Computed values

1. orthorhombic BeSiN2 (Pna21), In substituting for Si, 1 in 8: r2SCAN+D3(BJ) total spin moment ms of the cell 1 μ_B, highest spin moment of any atom 0.232 μ_B
2. IrPt3B8 (Fmm2, no. 42): r2SCAN (remark: doubtful: the cell and its end members may not have kept one structure) IrB2–PtB2 mixing energy (Pmmn endmembers as reference) 15.22 meV per atom
3. CaY2ZrAs4 (P2/m), Se substituting for As (next to 1 Ca, 3 Y and 2 Zr), 1 in 16: r2SCAN a 6.993 Å, b-axis lattice constant 4.063 Å, c 7.065 Å, average bond length at the dopant site (6 nearest neighbors) 2.931 Å, volumetric strain based on volume per atom 0.087 %
4. Pd3In2Sb (Cmcm, no. 63): PET-OMat-S (machine-learned potential) average volume per atom 20.9 Å^3/atom